First-principles data

C7H2Ag2O6 (C2/c), holes by HSE06+SOC -> maximum S²σ/τ at 300 K 4.6 ×10¹⁰ W/(m K² s), maximum S²σ/τ at 600 K 8.4 ×10¹⁰ W/(m K² s), maximum S²σ/τ at 900 K 11 ×10¹⁰ W/(m K² s)
NaBa4B3N6 (Im-3m), holes by r2SCAN+SOC -> maximum S²σ/τ at 300 K 22 ×10¹⁰ W/(m K² s), maximum S²σ/τ at 600 K 62 ×10¹⁰ W/(m K² s), maximum S²σ/τ at 900 K 93 ×10¹⁰ W/(m K² s)
orthorhombic ordered Mg0.5Cd0.5Te (Pmn21, orthorhombic), electrons as charge carriers by HSE06+SOC -> maximum S²σ/τ at 300 K 1.6 ×10¹⁰ W/(m K² s), maximum S²σ/τ at 600 K 4.3 ×10¹⁰ W/(m K² s), maximum S²σ/τ at 900 K 11 ×10¹⁰ W/(m K² s)
rhombohedral NaNbN2 (R-3m, rhombohedral), p-type carriers by HSE06+SOC -> maximum power factor divided by relaxation time at 300 K with a Seebeck coefficient magnitude of at least 100 μV/K 15 ×10¹⁰ W/(m K² s)